Computed values

monoclinic ZrO$_{2}$ (space group P2$_{1}$/c), Cl-vacancy pair ($\mathrm{Cl_{O}}$–$\mathrm{Vac_{Zr}}$), charge -1, on the O site with 3 Zr at 2.05 to 2.16 Å, atom: Zr with 6 O at 1.94 to 2.26 Å and 1 Cl at 2.94 Å, 2.3 Å from the defect by r²SCAN ΔSCF (remark: such values missed their lab check, which had only other elements) => Zr 3d binding energy shift with respect to the pristine bulk -0.27 eV, initial-state contribution to the Zr 3d core-level shift relative to the perfect crystal -0.23 eV, final-state relaxation contribution to the Zr 3d BE shift from the perfect-lattice value -0.04 eV
V_N–H complex near the Si$_{3}$N$_{4}$/polar GaN interface, 5.1 Å deep in a-Si$_{3}$N$_{4}$ on Ga-face GaN (0001), interface 1 by hybrid DFT (HSE06) (remark: one site in one model; the passivant doesn't stay bonded at the defect; its rebonding leaves an atom further out short of a bond; its depth differs with its charge) => integrated spin density in charge state +2 0.00 Bohr magnetons, shortest bond distance from the H atom, to a neighbouring N, charge state +2 1.019 Å, IAO-based partial atomic charge on H at total charge +2 0.31 e
zinc at the coincidence-lattice interface of rhodium (111) with the oxygen-terminated (0001) face of α-quartz SiO$_{2}$, one impurity atom per 0.81 nm², near-coincidence match of 13:4 surface cells, in-plane rotation 13.9°, misfit accommodated by straining SiO$_{2}$ -1.5% and -1.5% by DFT (PBEsol) (remark: not checked against measurements; an idealized interface, with no sites tried inside the SiO2) => lowest segregation energy, referenced to a substitutional site in bulk Rh (negative values favour segregation) -0.95 eV
C (space group Fd-3m), Ba on C's site, charge +2, 2 unpaired electrons, no free-carrier scattering, 1e20 defects/cm³ by HSE06 (partly with r²SCAN force constants) + T-matrix and Boltzmann transport (remark: the same calculation in r2SCAN missed its lab check on dopants that give free carriers; leaves out scattering by the defect's spin or reorientation; from a small supercell, whose images affect the defect strongly) => average rate of phonon scattering by defects at 4 THz from bond-stiffness changes alone 2.6 ns⁻¹, average rate of phonon scattering by defects at 6 THz from bond-stiffness changes alone 21 ns⁻¹, average rate of phonon scattering by defects at 8 THz from bond-stiffness changes alone 190 ns⁻¹, average rate of phonon scattering by defects at 12 THz from bond-stiffness changes alone 310 ns⁻¹, average rate of phonon scattering by defects at 16 THz from bond-stiffness changes alone 180 ns⁻¹, average rate of phonon scattering by defects at 24 THz from bond-stiffness changes alone 150 ns⁻¹